DFT results

trigonal NbS7SeW3 in P3m1, neutral sulfur-site vacancy (site 3 of 7), cell size N_atoms = 36
functional: rev-vdW-DF2
DOS within ~0.4 eV of EF: 0.236 states/eV per atom

tetragonal Ir3Ti4V in I4/mmm, (100) slab, 10.8 Å slab
functional: DFT (PBEsol)
DOS within ~0.2 eV of EF: 0.773 states/eV per atom
spin polarisation near the Fermi level: -1.53 %
maximum site-projected spin moment: 2.026 μB

tetragonal Ga2LaPdRh in P4/nmm, (100) slab, 6.5 Å slab
functional: HSE06 hybrid DFT
computed E_gap: 0.0 eV

triclinic NiYZn11 in P-1, neutral zinc-site vacancy (next to 10 Zn), 26-atom supercell, referenced to the pure elements
functional: HSE06 hybrid DFT
remark: doubtful: it includes the strain energy of another functional's geometry
E_f: 0.7 eV

Ba4SbBiO in I4mm, (100) surface, 10.4 Å film
functional: r2SCAN meta-GGA
mean distance to the closest neighbouring atom: 2.966 Å
slab thickness d between the centres of the outermost atoms: 8.753 Å
shortest interatomic distance: 2.556 Å

orthorhombic Ge8ScY3 in C222
functional: r2SCAN meta-GGA
volume: 21 A^3/atom

monoclinic AuNiSn4 in P2_1/c, (010) slab, 12.7 Å slab
functional: HSE06 hybrid DFT
remark: doubtful: it includes the strain energy of another functional's geometry
surface energy per unit area: 0.5 J m-2

BaCaF2 in R-3m, (10-10) surface, 3.8 Å film
functional: HSEsol
remark: doubtful: it includes the strain energy of another functional's geometry
surface energy per unit area: 0.5 J m-2

cubic Mn4TaZn in F-43m, neutral antisite zinc on the tantalum sublattice, cell size N_atoms = 24
functional: r2SCAN meta-GGA
spin polarisation near the Fermi level: 25.05 %

NaCuS in P63/mmc, neutral O interstitial, 24-atom cell, from the pure elements
functional: DFT (PBEsol)
E_f: -0.5 eV

cubic CuLaRuY in F-43m, (110) slab, 4.9 Å slab
functional: HSEsol+SOC
computed E_gap: 0.0 eV

La5SiTe4 in I4/m
functional: r2SCAN meta-GGA
DOS within ~0.4 eV of EF: 0.541 states/eV per atom

In2Al3P2As3 in C2, (100) surface, 13.6 Å film
functional: HSE06 hybrid DFT
surface energy per unit area: 1.0 J m-2

rhombohedral BiIn4O8Sb3 in R-3m
functional: DFT (PBEsol)
remark: doubtful
DOS within ~0.4 eV of EF: 0.178 states/eV per atom

Y3CoAl3Sn2 in P-62m, (10-10) surface, 12.4 Å film
functional: rMS-RPBEl
DOS within ~0.2 eV of EF: 0.542 states/eV per atom

trigonal B3GaN3P in P3m1, (11-20) slab, 4.3 Å slab
functional: rev-vdW-DF2
computed E_gap: 0.5 eV